First-principles data

LaOsSi3 (I4mm, No. 107) was studied in DFT (r2SCAN), where its N_5d(EF) of La in states/(eV·La atom) equals 0.26, its N_4f(EF) of La in states/(eV·La atom) equals 0.10, its N_5d(EF) of Os in states/(eV·Os atom) equals 0.54 and its N_3p(EF) of Si in states/(eV·Si atom) equals 0.21.
Within DFT (r2SCAN), FeGaGe (Fddd) is found to have a N_3d(EF) of Fe in states/(eV·Fe atom) of 0.64, a N_4s(EF) of Ga in states/(eV·Ga atom) of 0.032, a N_4p(EF) of Ga in states/(eV·Ga atom) of 0.22, a N_4s(EF) of Ge in states/(eV·Ge atom) of 0.033 and a N_4p(EF) of Ge in states/(eV·Ge atom) of 0.19.
Sc7Pd2Se2 (Imm2, No. 44) was studied in DFT (r2SCAN), where its N_3d(EF) of Sc in states/(eV·Sc atom) equals 1.08, its N_4d(EF) of Pd in states/(eV·Pd atom) equals 0.12 and its N_4p(EF) of Se in states/(eV·Se atom) equals 0.035.
Within DFT (r2SCAN), Ag2Au3In2 (C2/m, No. 12) is found to have a N_4d(EF) of Ag in states/(eV·Ag atom) of 0.049, a N_5d(EF) of Au in states/(eV·Au atom) of 0.080, a N_5s(EF) of In in states/(eV·In atom) of 0.15 and a N_5p(EF) of In in states/(eV·In atom) of 0.38.